First-principles data

Compound & Case & Method & Mean Bader charge of Eu [e] & Mean Bader charge of Hf [e] & Mean Bader charge of O [e] \\
\hline
antipolar orthorhombic Pbca HfO2 with a europium cation fraction of 12.5% and a compensating oxygen-vacancy concentration of 3.12% of O sites & stress-free, Hf28Eu4O62 SQS supercell, one configuration & r²SCAN+rVV10 & 2.21 & 2.72 & -1.37 \\